With LDA, we obtain for ordered Sn0.5Si0.25Ge0.25N in Cm, monoclinic (remark: doubtful: it includes the strain energy of another functional's geometry) an energy of mixing from SnGeN2 and SnSiN2 in the Ima2 structure of 1.337 meV/atom.